First-principles data

Compound & System & Functional & Isotropic ¹⁷O hyperfine coupling a [MHz] & Axial ¹⁷O hyperfine coupling b (A∥ = a + 2b) [MHz] & Net spin on the atom (in its Voronoi cell) [electrons] \\
\hline
m-HfO$_{2}$ & C$_\text{O}$–Nb$_\text{Hf}$ complex, charge -2, spin 1/2, on the O site with 4 Hf at a mean 2.20 Å, about C1 symmetry, nucleus: O with 2 Hf at 2.03 to 2.09 Å and 1 Nb at 2.10 Å, 2.1 Å from the atom with the most spin & DD-PBE0 on HSE06 geometries & 3.55 & -3.06 & 0.039 \\